{"formula": "baddeleyite-type hafnium dioxide", "case": "Fᵢ-Lu_{Hf} pair, in the q = -2 charge state", "xc": "DFT-r2SCAN", "Bader charge of O (mean over 2 atoms 3.0 Å from the defect's centre, the higher in value of 2 sorts there) [e]": -1.29, "Bader charge of O (one atom 3.1 Å from the defect's centre) [e]": -1.36, "Bader charge of Hf (one atom 3.2 Å from the defect's centre) [e]": 2.67, "Bader charge of O (mean over 2 atoms 3.3 Å from the defect's centre) [e]": -1.35, "Bader charge of O (one atom 3.5 Å from the defect's centre) [e]": -1.37, "Bader charge of O (one atom 3.6 Å from the defect's centre) [e]": -1.35}